Computed values

| Crystal | Symmetry | Case | Theory | Result |
|---|---|---|---|---|
| Nb2AlC MAX phase | - | arsenic substitutional on niobium (As_Nb), 1 in 16 | PET-OMAD-S (machine-learned potential) | substitution energy E_sub 3.97 eV |
| orthorhombic TeSO4 | Ima2 | - | MACE-MPA-0 (machine-learned potential) | arithmetic mean of the Voigt and Reuss shear moduli 17.71 GPa; polycrystalline Young's modulus (Hill) 45.18 GPa; polycrystalline Poisson's ratio ν (Hill average) 0.276; polycrystalline longitudinal sound velocity 3.843 km/s; speed of sound (shear waves, polycrystal) 2.138 km/s; Debye temperature from elastic constants 281.4 K |